Computed values

Compound	Symmetry	Case	Method	Remark	Result	lab value
Hg4S2TeSe	P-4m2	-	PBEsol	-	a-axis length 4.330 Å; c-axis length 24.35 Å	-
ZrTiGe2O8	Immm	-	PBE	-	a-axis length 6.005 Å; length of lattice vector b 6.533 Å; c-axis length 6.653 Å	-
Fe<sub>3</sub>AlH	Pm-3m, #221	Cd<sub>Al</sub>, 25% Cd	PBEsol	-	a-axis length 3.682 Å; average nearest-neighbor distance at the 12-coordinate dopant site 2.644 Å; relative change in volume per atom 2.719 %	-
ZrWTe<sub>8</sub>	P422, #89	-	PBEsol	-	a-axis length 6.462 Å; c-axis length 6.861 Å; calculated density 7.510 g/cm³; mean nearest-neighbour distance 2.834 Å; minimum interatomic distance 2.823 Å	-
ordered WS<sub>1.5</sub>Se<sub>0.5</sub>	P3m1, #156	Bi<sub>W</sub> (next to 3 S and 3 Se), 1 in 8	PBE+D3(BJ)	-	a-axis length 3.277 Å; c-axis length 12.20 Å; average nearest-neighbor distance at the 6-coordinate dopant site 2.690 Å; relative change in volume per atom 5.115 %	-
Ba<sub>2</sub>SnTiO<sub>6</sub>	Fm-3m, #225	In<sub>Ti</sub>, 1 in 4	PBEsol	-	a-axis length 8.188 Å; average nearest-neighbor distance at the 6-coordinate dopant site 2.107 Å; relative change in volume per atom 2.679 %	-
TiNb<sub>2</sub>MoSi<sub>8</sub>	C222, #21	Bi<sub>Si</sub> (next to 1 Mo, 2 Nb, 9 Si and 2 Ti), 6.25% Bi	r2SCAN	-	a-axis length 8.504 Å; length of lattice vector b 8.702 Å; c-axis length 4.791 Å; average nearest-neighbor distance at the 14-coordinate dopant site 2.952 Å; relative change in volume per atom 4.318 %	-
NiSi	-	film with its surfaces parallel to the (001) planes, about 11 Å thick	PBEsol	-	a-axis length 3.352 Å; length of lattice vector b 5.117 Å; mean nearest-neighbour distance 2.260 Å; thickness between the outermost atoms 9.567 Å	-
bcc Fe	Im-3m	-	LDA	-	a-axis length 2.755 Å	a = 2.866 Å (bcc, ferrite phase in carbon steel)
rock-salt NiO	-	-	PBEsol	not the ground state	a-axis length 4.117 Å; calculated density 7.108 g/cm³; mean nearest-neighbour distance 2.059 Å; minimum interatomic distance 2.059 Å	a = 4.177 Å (undoped), density 6.7 g/cm³ (bunsenite, synthetic)
ordered MgS<sub>0.25</sub>Se<sub>0.25</sub>Te<sub>0.5</sub>	Pm, #6	Br<sub>Se</sub>, 1 in 4	PBE	-	a-axis length 7.679 Å; length of lattice vector b 4.379 Å; c-axis length 7.550 Å; average nearest-neighbor distance at the 4-coordinate dopant site 2.919 Å; relative change in volume per atom 1.604 %	-
SrHfSe<sub>6</sub>	-	nanosheet	PBEsol	-	a-axis length 3.862 Å; mean nearest-neighbour distance 2.777 Å; thickness between the outermost atoms 8.683 Å; average distance from Sr to its 9 nearest neighbors 3.125 Å	-
MgInAlO<sub>4</sub>	Imma, #74	Co<sub>Al</sub>, 1 in 4	PBEsol	-	a-axis length 5.910 Å; length of lattice vector b 6.122 Å; c-axis length 8.601 Å; average nearest-neighbor distance at the 6-coordinate dopant site 1.965 Å; relative change in volume per atom -0.265 %	-
MoSeTe	P-3m1, #164	-	rev-vdW-DF2	-	a-axis length 3.418 Å; c-axis length 13.55 Å	-
Y<sub>2</sub>O<sub>2</sub>Se	P-3m1, #164	-	PBE	-	a-axis length 3.845 Å; c-axis length 6.834 Å	-
ordered In<sub>0.4</sub>Ga<sub>0.2</sub>Al<sub>0.4</sub>N	R3m, #160	-	PBE	-	a-axis length 3.307 Å; c-axis length 41.03 Å	-